DFT results

compound & space group & system & method & remark & result \\
\hline
Fe$_5$Ni (010) surface & C2/m & t$_{film}$ = 14.6 Å & r²SCAN & not the ground state; doubtful & workfunction 3.75 eV \\
Magnéli phase Ti$_6$O$_{11}$ & P-1 & point defect F$_{\mathrm{O}}$ (site 1 of 11), on 1 of 22 sublattice sites & HSE & - & near-Fermi-level density of states (DOS, window half-width ≈ 0.4 eV) 0.096 states/eV per atom; electron spin polarization in an energy window around E$_F$ 82.75 %; total spin magnetic moment of the cell 5 Bohr magnetons; max. atomic spin moment m$_s$ 0.657 Bohr magnetons \\